DFT results

Calculations on a (11-20)-oriented surface of β-ThSi2 (film 12.3 angstroms in thickness) with HSE06 yield a density of states within about 0.2 eV of the Fermi level of 0.465 states/eV per atom.

Calculations on InPd4Bi2Sb (Imm2) with r2SCAN yield a calculated band gap of 0.00 eV.

With LDA, we obtain for a (110)-oriented surface of MgScGa (F-43m) (film 9.0 angstroms in thickness) (remark: doubtful: it includes the strain energy of another functional's geometry) a surface energy of 1.18 J/m².

Calculations on Pt5In3 (Pbam) with PBEsol yield a transverse speed of sound in a polycrystal of 1.709 km/s and an elastic Debye temperature of 225.2 K.